Simulation summary

When the reaction H(g) → H(surface) on H-covered Pd(111) at a coverage of 7.6 H atoms/nm², starting from the clean surface (0.79 nm² surface cell) is calculated with r2SCAN+rVV10 (remark: this method missed its lab check; its electronic state is in doubt; r2SCAN+rVV10's magnetism here may be an artefact), the ΔEr averaged over coverage from 0 to this value is -2.95 eV.